We ran LAK with a full core hole on r2SCAN geometries on an O atom (neighbours Ga at 1.83 Å (which has 4 O), Ga at 1.84 Å (4 O), Zn at 2.13 Å (4 O); 3.5 Å from the defect) at an O vacancy (charge +2; the missing O was bonded to 1 Ga and 2 Zn; nearest metals Ga at 1.9 Å, Zn at 2.6 Å, Zn at 3.0 Å, Ga at 3.0 Å and Zn at 3.6 Å) in amorphous gallium zinc oxide with an atomic Ga:Zn ratio of 1:2 (remark: such values missed their lab check; a learned potential made the glass) and found that its E_onset(with defect) − E_onset(without defect) for the same atom's O K-edge absorption is -0.58 eV and its defect-induced shift of the same atom's O K-edge absorption centroid is -0.10 eV.

We ran LAK with a full core hole on r2SCAN geometries on an O atom (neighbours Zn at 1.93 Å (which has 3 O), Zn at 2.01 Å (4 O), In at 2.18 Å (6 O), In at 2.20 Å (5 O); 2.59 Å from the defect) at an O vacancy (charge +2; the missing O was bonded to 3 In and 1 Zn; nearest metals In at 2.2 Å, Zn at 2.2 Å, In at 2.5 Å, In at 2.5 Å and Zn at 3.2 Å) in amorphous In-Zn oxide (In:Zn = 1:2) (remark: such values missed their lab check; a learned potential made the glass; includes a lasting rearrangement of the glass) and found that its E_onset(with defect) − E_onset(without defect) for the same atom's O K-edge absorption is -0.43 eV and its defect-induced shift of the same atom's O K-edge absorption centroid is -0.07 eV.

We ran r2SCAN with a full core hole on an O atom (of a hydroxyl; neighbours In at 2.25 Å (which has 6 O), In at 2.27 Å (6 O), In at 2.28 Å (6 O); H at 0.983 Å; 0.98 Å from the defect) at interstitial H (charge +1; as a hydroxyl; nearest metals In at 2.8 Å, In at 2.9 Å, In at 2.9 Å, In at 3.0 Å and In at 3.0 Å) in non-crystalline In–Ga–Zn oxide with [In]:[Ga]:[Zn] = 10:1:1 (remark: such values missed their lab check; a learned potential made the glass; includes a lasting rearrangement of the glass) and found that its E_onset(with defect) − E_onset(without defect) for the same atom's O K-edge absorption is 1.64 eV and its defect-induced shift of the same atom's O K-edge absorption centroid is 1.17 eV.

We ran r2SCAN with half a core hole on an O atom (neighbours Ga at 1.81 Å (which has 4 O), Zn at 1.88 Å (4 O), Zn at 2.05 Å (4 O); 2.63 Å from the defect) at an O vacancy (charge +2; the missing O was bonded to 2 In and 1 Ga; nearest metals In at 2.3 Å, Ga at 2.7 Å, In at 2.8 Å, Ga at 3.1 Å and Ga at 3.3 Å) in amorphous In-Ga-Zn oxide (In:Ga:Zn = 1:4:1) (remark: such values missed their lab check; a learned potential made the glass) and found that its E_onset(with defect) − E_onset(without defect) for the same atom's O K-edge absorption is -0.20 eV and its defect-induced shift of the same atom's O K-edge absorption centroid is 0.16 eV.

We ran r2SCAN with a full core hole on an O atom (of a hydroxyl; neighbours Ga at 1.87 Å (which has 4 O), Zn at 2.02 Å (4 O); H at 0.970 Å; 0.97 Å from the defect) at interstitial H (charge +1; as a hydroxyl; nearest metals Ga at 2.5 Å, Zn at 2.5 Å, Zn at 2.6 Å, In at 2.8 Å and Ga at 3.0 Å) in non-crystalline In–Ga–Zn oxide with [In]:[Ga]:[Zn] = 1:2:1 (remark: such values missed their lab check; a learned potential made the glass) and found that its E_onset(with defect) − E_onset(without defect) for the same atom's O K-edge absorption is 1.79 eV and its defect-induced shift of the same atom's O K-edge absorption centroid is 0.87 eV.

We ran r2SCAN with a full core hole on an O atom (of a hydroxyl; neighbours Ga at 1.88 Å (which has 5 O), Zn at 2.02 Å (4 O); H at 0.994 Å; 0.99 Å from the defect) at interstitial H (charge +1; as a hydroxyl; nearest metals Zn at 2.2 Å, Ga at 2.3 Å, Zn at 2.4 Å, Zn at 2.6 Å and Ga at 2.6 Å) in amorphous Ga-Zn oxide (Ga:Zn = 1:1) (remark: such values missed their lab check; a learned potential made the glass) and found that its E_onset(with defect) − E_onset(without defect) for the same atom's O K-edge absorption is 1.80 eV and its defect-induced shift of the same atom's O K-edge absorption centroid is 0.81 eV.

We ran r2SCAN with a full core hole on an O atom (neighbours Ga at 1.77 Å (which has 3 O), In at 2.18 Å (5 O), In at 2.21 Å (5 O); 2.66 Å from the defect) at an O vacancy (charge +2; the missing O was bonded to 1 In, 1 Ga and 2 Zn; nearest metals Ga at 2.4 Å, In at 2.5 Å, Zn at 2.5 Å, Zn at 2.8 Å and Ga at 3.2 Å) in underdense amorphous InGaZnO4 of density 5.53 g/cm³ (remark: such values missed their lab check; a learned potential made the glass) and found that its E_onset(with defect) − E_onset(without defect) for the same atom's O K-edge absorption is -0.71 eV and its defect-induced shift of the same atom's O K-edge absorption centroid is -0.18 eV.

When an O atom (of a hydroxyl; neighbours Ga at 1.93 Å (which has 5 O), Zn at 2.18 Å (5 O), Zn at 2.24 Å (5 O); H at 0.971 Å; 0.97 Å from the defect) at interstitial H (charge +1; as a hydroxyl; nearest metals Ga at 2.3 Å, Zn at 2.6 Å, Zn at 2.6 Å, Ga at 3.0 Å and Zn at 3.3 Å) in amorphous gallium zinc oxide with an atomic Ga:Zn ratio of 2:1 is calculated with LAK with a full core hole on r2SCAN geometries (remark: such values missed their lab check; a learned potential made the glass), the E_onset(with defect) − E_onset(without defect) for the same atom's O K-edge absorption is 1.93 eV and the defect-induced shift of the same atom's O K-edge absorption centroid is 0.89 eV.

When an O atom (neighbours In at 2.06 Å (which has 5 O), In at 2.16 Å (5 O), In at 2.32 Å (6 O); 2.36 Å from the defect) at an O vacancy (charge +2; the missing O was bonded to 4 In; nearest metals In at 2.1 Å, In at 2.2 Å, In at 2.4 Å, In at 2.8 Å and In at 3.6 Å) in amorphous In-Zn oxide (In:Zn = 5:1) is calculated with LAK with a full core hole on r2SCAN geometries (remark: such values missed their lab check; a learned potential made the glass), the E_onset(with defect) − E_onset(without defect) for the same atom's O K-edge absorption is -1.29 eV and the defect-induced shift of the same atom's O K-edge absorption centroid is 0.50 eV.

We ran r2SCAN with half a core hole on an O atom (neighbours Ga at 1.84 Å (which has 4 O), In at 2.18 Å (6 O), In at 2.20 Å (5 O); 2.19 Å from the defect) at an O vacancy (charge +2; the missing O was bonded to 2 In and 1 Ga; nearest metals In at 2.0 Å, In at 2.1 Å, Ga at 2.4 Å, In at 2.9 Å and Ga at 3.4 Å) in amorphous indium gallium oxide with an atomic In:Ga ratio of 2:1 (remark: such values missed their lab check; a learned potential made the glass; includes a lasting rearrangement of the glass) and found that its E_onset(with defect) − E_onset(without defect) for the same atom's O K-edge absorption is 0.12 eV and its defect-induced shift of the same atom's O K-edge absorption centroid is -0.46 eV.

We ran r2SCAN with half a core hole on an O atom (neighbours Ga at 1.88 Å (which has 4 O), In at 2.06 Å (4 O), In at 2.23 Å (6 O); 1.68 Å from the defect) at an O vacancy (charge +2; the missing O was bonded to 1 In, 1 Ga and 1 Zn; nearest metals Ga at 1.9 Å, Zn at 2.0 Å, In at 2.6 Å, Ga at 3.3 Å and Ga at 3.3 Å) in non-crystalline In–Ga–Zn oxide with [In]:[Ga]:[Zn] = 2:1:2 (remark: such values missed their lab check; a learned potential made the glass; includes a lasting rearrangement of the glass) and found that its E_onset(with defect) − E_onset(without defect) for the same atom's O K-edge absorption is 0.02 eV and its defect-induced shift of the same atom's O K-edge absorption centroid is -0.03 eV.

We ran r2SCAN with half a core hole on an O atom (neighbours Ga at 1.84 Å (which has 4 O), Ga at 1.90 Å (4 O), In at 2.11 Å (5 O); 2.45 Å from the defect) at an O vacancy (charge +2; the missing O was bonded to 2 In and 2 Ga; nearest metals Ga at 2.3 Å, In at 2.4 Å, Ga at 2.4 Å, In at 2.4 Å and Ga at 3.3 Å) in amorphous indium gallium oxide with an atomic In:Ga ratio of 1:2 (remark: such values missed their lab check; a learned potential made the glass) and found that its E_onset(with defect) − E_onset(without defect) for the same atom's O K-edge absorption is -0.25 eV and its defect-induced shift of the same atom's O K-edge absorption centroid is -0.43 eV.

When an O atom (neighbours Ga at 1.84 Å (which has 4 O), Ga at 1.85 Å (4 O), Ga at 2.11 Å (6 O); 3.77 Å from the defect) at an O vacancy (charge +2; the missing O was bonded to 3 Ga; nearest metals Ga at 1.6 Å, Ga at 2.5 Å, Ga at 2.7 Å, Ga at 3.2 Å and Ga at 3.3 Å) in Ga2O3 (amorphous) is calculated with r2SCAN with a full core hole (remark: such values missed their lab check; a learned potential made the glass), the E_onset(with defect) − E_onset(without defect) for the same atom's O K-edge absorption is 0.35 eV and the defect-induced shift of the same atom's O K-edge absorption centroid is 0.08 eV.

We ran r2SCAN with half a core hole on an O atom (of a hydroxyl; neighbours In at 2.12 Å (which has 5 O), Zn at 2.24 Å (5 O), In at 2.28 Å (6 O); H at 1.009 Å; 1.01 Å from the defect) at interstitial H (charge +1; as a hydroxyl; nearest metals Zn at 2.5 Å, In at 2.7 Å, In at 2.7 Å, In at 2.7 Å and Zn at 2.9 Å) in amorphous In-Ga-Zn oxide (In:Ga:Zn = 2:1:3) (remark: such values missed their lab check; a learned potential made the glass; includes a lasting rearrangement of the glass) and found that its E_onset(with defect) − E_onset(without defect) for the same atom's O K-edge absorption is 1.83 eV and its defect-induced shift of the same atom's O K-edge absorption centroid is 1.69 eV.

We ran r2SCAN with half a core hole on an O atom (neighbours In at 2.01 Å (which has 5 O), In at 2.12 Å (4 O), In at 2.15 Å (6 O); 3.02 Å from the defect) at an O vacancy (charge 0; the missing O was bonded to 3 In and 1 Ga; nearest metals In at 1.8 Å, Ga at 1.9 Å, In at 2.6 Å, In at 3.4 Å and In at 3.6 Å) in non-crystalline In–Ga–Zn oxide with [In]:[Ga]:[Zn] = 2:1:1 (remark: such values missed their lab check; a learned potential made the glass) and found that its E_onset(with defect) − E_onset(without defect) for the same atom's O K-edge absorption is -0.73 eV and its defect-induced shift of the same atom's O K-edge absorption centroid is 0.00 eV.